When an In atom (bonded to 5 O at 2.01 to 2.35 Å) in amorphous In-Ga-Zn-O (In:Ga:Zn = 3:2:1) (defect-free, quenched sample 8) is calculated with r2SCAN (remark: such values missed their lab check, which had only other elements; a learned potential made the glass), the C_Q (e²qQ/h) of ¹¹⁵In is -301 MHz and the asymmetry parameter η of the electric field gradient tensor is 0.73.

When the band of the less bonded S-H stretch of hydrogen-bonded SH2 bonded to Zn (the higher in wavenumber of 2 such; one mode per cell) at the reacting site after the step S-H* + SiMe3(NMe2) → S-SiMe3* + HNMe2 on zincblende ZnS(110) surface with one H₂S adsorbed per surface Zn atom and 1/3 of the molecules dissociated to SH + H (1.2 nm² cell) is calculated with rev-vdW-DF2 (remark: the product may have lower forms), the ω_harm is 2378 cm⁻¹.

We ran RPBE on r2SCAN+rVV10 geometries on an orthorhombic (Pca2_1) Hf₀.₅Zr₀.₅O₂(001) ferroelectric capacitor with Ru(0001) electrodes at zero bias (8 cation planes thick, ordered alloy, hcp Ru strained to fit the film, abrupt single-domain model, polarization counted from cubic fluorite, polarized from bottom to top, with one O moved from the film's outermost layer into the electrode at the top interface, one per 79 Å², neutral cell) (remark: the same calculation in r2SCAN+rVV10 missed its lab check; the electrode is strained by up to 5.9%) and found that its energy to transfer that O atom into the electrode is 3.64 eV.

When the exit-channel complex of the gas-phase Al(CH₃)₂Cl + SiF₄ → Al(CH₃)ClF + SiF₃CH₃ ligand exchange (singlet) is calculated with PBE0-D3(BJ)//ωB97X-D3(BJ) (remark: not checked against measurements), the ΔH(298 K) relative to separated reactants is -107.2 kJ mol⁻¹.

We ran r2SCAN on heavily oxygen-doped BP (F-43m, 2.7×10²¹ dopant atoms/cm³ on 6.25% of the phosphorus sites) (periodic array of neutral dopants, at the undoped r2SCAN lattice, site symmetry 3m, no spin-orbit coupling) (remark: not checked against measurements) and found that its scattering potential of the dopant for conduction electrons (product of cell volume and r.m.s. matrix element, wave vector change 1.39 Å⁻¹, 0.10 eV from the band edge) is 12 eV Å³.

We ran LDA on Zn-doped anatase TiO₂ (1 Zn substituting for Ti and 1 interstitial Zn per 16 formula units) (lowest arrangement found, stress-free, space group Pmm2, the ideal anatase cell's axes a ≤ b) (remark: not checked against measurements; functionals give different space groups) and found that its lattice parameter a is 3.761 Å, its b is 3.792 Å, its length of lattice vector c is 9.447 Å and its volume per formula unit is 33.68 Å³.

We ran RPBE//r2SCAN+rVV10 on the ligand transfer F* + AlCl(CH3)2 → Cl* + AlF(CH3)2, which hands Cl to a top Al atom (originally bonded to 5 F) on (112̄0) facet of α-AlF₃ (1.39 nm² cell) (remark: not checked against measurements) and found that its energy of the deepest minimum found relative to the separated reactants is -0.87 eV and its ΔEr from the lowest-energy bound state found to the separated products is 1.04 eV.

We ran RPBE//rev-vdW-DF2 on the reaction MoO2I2(g) + 2 NH3(g) → Mo(s) + H2(g) + I2(g) + N2(g) + 2 H2O(g) (remark: this method missed its lab check, putting depositions too far uphill) and found that its electronic reaction energy ΔEr is 2.51 eV, its thermodynamic driving force as ΔG of reaction at 200 °C, each gas at 1 bar is 1.09 eV, its thermodynamic driving force as ΔG of reaction at 300 °C, each gas at 1 bar is 0.85 eV and its thermodynamic driving force as ΔG of reaction at 400 °C, each gas at 1 bar is 0.60 eV.

When a nitrogen dopant on an oxygen site adjacent to an indium dopant on a hafnium site (N_O–In_Hf) in baddeleyite-type hafnium oxide (charge +1, spin 1/2, on the O site with 3 Hf at a mean 2.08 Å, about C1 symmetry, nucleus: O with 3 Hf at 2.07 to 2.16 Å, 2.59 Å from the atom with the most spin) is calculated with r2SCAN on HSE06 geometries (remark: in a test radical the isotropic part was over 25% off the all-electron value), the isotropic ¹⁷O hyperfine constant A_iso is -9.04 MHz and the electron–nuclear dipolar coupling constant T for ¹⁷O (A∥ = A_iso + 2T) is -6.24 MHz.

We ran DD-PBE0 on r2SCAN geometries on interstitially incorporated Mg in amorphous Si₄O₅N₂ (charge 0, mean over cells) (remark: not checked against measurements; a learned potential made the glass; a lower path may be missing) and found that its energy barrier to migrate 10 Å from the most stable site is 2.70 eV.

We ran RPBE//r2SCAN+rVV10 on the etch step (*O)3Si(CH3) + CF3(g) → (*O)3Si(CH2•) + CHF3(g) (CF3• taking H) on (101) surface of α-cristobalite SiO₂ with a single-silanol density of 4.9 nm⁻² (1.63 nm² cell) (remark: not checked against measurements) and found that its energy of adsorption before reaction (negative = favourable) is 0.16 eV, its energy of reaction for infinitely separated reactants and products is -0.06 eV, its relative energy of the adsorbed product state (separated reactants = 0) is 0.07 eV and its energy required to desorb the volatile reaction product is -0.13 eV.

When a nitrogen vacancy adjacent to a zinc dopant on an aluminum site (V_N–Zn_Al) in 2H-aluminum nitride (charge +1, spin 1/2, about Cs symmetry, nucleus: Al with 3 N at 1.84 to 1.85 Å, with the most spin, mean of 2 alike) is calculated with HSE06, the quadrupole coupling constant CQ(²⁷Al) is 22.5 MHz, the ηQ is 0.10, the ∫(ρ↑ − ρ↓) dV over the atom's Voronoi cell is 0.220 electrons, the s-projected spin magnetization within the atom's PAW sphere is 0.009 electrons, the p-projected spin magnetization within the atom's PAW sphere is 0.032 electrons and the Nd↑ − Nd↓ in the atom's PAW sphere is 0.007 electrons.